First-principles data

We ran r2SCAN on the α-Ga2O3 (0001)/SrGe interface and found that its energy per unit interface area is -3.09 J/m².
We ran r2SCAN+rVV10 on cubic PrMg (110)/trigonal Si3N4 (10-10) and found that its shortest distance across the interface is 2.05 Å and its interface dipole Δ is -2.63 eV.